Computed values

compound, symmetry, case, measured, theory, remark, result
magnesium germanium nitride, R-3m, -, -, GGA-PBEsol, -, "frequency of the lowest Γ-point optical mode (negative values denote imaginary frequencies) 213.3 cm^-1; average ε_∞ 6.300; isotropic average of the lattice thermal conductivity tensor at 300 K 18.60 W/m-K; lattice thermal conductivity perpendicular to the c axis at 300 K 20.69 W/m-K; lattice thermal conductivity κ_L along c at 300 K 14.44 W/m-K; isotopically pure lattice thermal conductivity κ_pure at 300 K, averaged over x, y and z 19.62 W/m-K"
rhenium nitride tetrachloride, I4, -, -, r2SCAN+rVV10, -, frequency of the lowest Γ-point optical mode (negative values denote imaginary frequencies) 96.69 cm^-1
NaScSeTe, R3m, -, -, vdW-DF-C09, -, frequency of the lowest Γ-point optical mode (negative values denote imaginary frequencies) 109.0 cm^-1
InS, Fmm2, -, -, vdW-DF3-opt2, -, frequency of the lowest Γ-point optical mode (negative values denote imaginary frequencies) 39.17 cm^-1
K3SH, Pm-3m, -, -, GGA-PBEsol, -, frequency of the lowest Γ-point optical mode (negative values denote imaginary frequencies) 33.30 cm^-1; average ε_∞ 3.505; n_∞ (orientational average) 1.872; birefringence (n_e − n_o) 0.000
Au2AsPO8, C2, +2.4% strain applied along the [010] axis, -, GGA-PBEsol, -, frequency of the lowest Γ-point optical mode (negative values denote imaginary frequencies) 87.76 cm^-1; average ε_∞ 4.130; n_∞ (orientational average) 2.032
Cu3Ir4, R3, -, -, HSE12, -, frequency of the lowest Γ-point optical mode (negative values denote imaginary frequencies) 104.9 cm^-1
Ga2InBAs4, Pm, -, -, GGA-PBEsol, -, frequency of the lowest Γ-point optical mode (negative values denote imaginary frequencies) 40.27 cm^-1
Fe4RuV, F-43m, keeping the TaRuFe4 lattice, -, r²SCAN, doubtful, frequency of the lowest Γ-point optical mode (negative values denote imaginary frequencies) 95.83 cm^-1
Heusler Co2MnGe, -, under biaxial strain of -1.5% in the (001) plane, -, GGA-PBEsol, -, frequency of the lowest Γ-point optical mode (negative values denote imaginary frequencies) 221.7 cm^-1
thortveitite (Sc2Si2O7), C2/m, +1.2% biaxial strain in the (001) plane, "unstrained Sc2Si2O7 (thortveitite, C2/m): refractive index = 1.793 (single crystal, at 589 nm, middle principal value)", r²SCAN, -, frequency of the lowest Γ-point optical mode (negative values denote imaginary frequencies) 138.6 cm^-1; average ε_∞ 3.339; n_∞ (orientational average) 1.827
A15 Zr3Au, Pm-3n, -, -, GGA-PBEsol, -, frequency of the lowest Γ-point optical mode (negative values denote imaginary frequencies) 89.15 cm^-1
InAl3B2P6, P3m1, -, -, GGA-PBEsol, -, frequency of the lowest Γ-point optical mode (negative values denote imaginary frequencies) 47.20 cm^-1
NaK3Cl4, Cmmm, -, -, GGA-PBEsol, -, frequency of the lowest Γ-point optical mode (negative values denote imaginary frequencies) 61.41 cm^-1; average ε_∞ 2.431; n_∞ (orientational average) 1.559
NiTiSi4, R-3m, "+1.5% [11-20] uniaxial strain, lateral dimensions fixed", -, GGA-PBEsol, -, frequency of the lowest Γ-point optical mode (negative values denote imaginary frequencies) 146.7 cm^-1
CsInW2O8, P-3m1, "-3% biaxial strain in the (10-10) plane, other dimensions held", -, r²SCAN, -, frequency of the lowest Γ-point optical mode (negative values denote imaginary frequencies) -78.10 cm^-1; average ε_∞ 2.799; n_∞ (orientational average) 1.673